Computed values

MnAs2F12 (P-1), sheet, 2 layers | LDA+U | calculated bandgap 2.56 eV